DFT results

trigonal Ge2Ga2O5 (#164), at 0.5 GPa | LDA | calculated smallest direct gap: 0.915 eV